Computed values

hexagonal Ga$_3$V$_3$N$_8$ in P-6 (+1% biaxial strain in the (0001) plane) was studied in PET-OMAD-S (machine-learned potential), where its atomic volume equals 13.0 Å3/atom.
orthorhombic CaMgAsI in Pmm2 (+2% biaxial strain in the (001) plane) was studied in PBE+D3(BJ), where its atomic volume equals 36.3 Å3/atom.
Within DFT-PBEsol, RbNaLi2Cl6 in Pmm2 (at 3 GPa) is found to have an atomic volume of 20.5 Å3/atom.
Within DFT-r2SCAN, In4AlAs5 in R3m is found to have an atomic volume of 27.3 Å3/atom.
Within DFT-PBE, hexagonal PbGe in P6$_3$/mmc (at 4.5 GPa) is found to have an atomic volume of 24.9 Å3/atom.
Within PET-MAD-S 1.6+D3(BJ) (machine-learned potential), NaBaZrBiO6 in F-43m is found to have an atomic volume of 14.4 Å3/atom.
rhombohedral ordered CdS$_{0.5}$Te$_{0.5}$ in R3m was studied in AM05, where its atomic volume equals 29.8 Å3/atom.
WMoO6 in P4mm was studied in PET-MAD-S 1.6 (machine-learned potential), where its atomic volume equals 14.1 Å3/atom.